Calculated properties

We ran r2SCAN on AlSb(BO3)2 [R-3] and found that its quadrupole coupling of ¹²¹Sb is 2.05 mm/s.